Computed values

r2SCAN+rVV10 run on freestanding HfO2 membrane with (-111) faces and 8 cation layers, derived from the monoclinic P21/c polymorph, with 4 × (O replaced by 2 F) on each face per 44 Å² cell (remark: not checked against measurements) finished: surface stress σs parallel to the 6.69 Å side of the cell (+ tensile, − compressive) = 0.03 N/m, surface stress perpendicular to the 6.69 Å cell edge (tensile positive) = -1.01 N/m, shear surface stress abs(f12) (axis 1 along the 6.69 Å lattice vector) = 0.70 N/m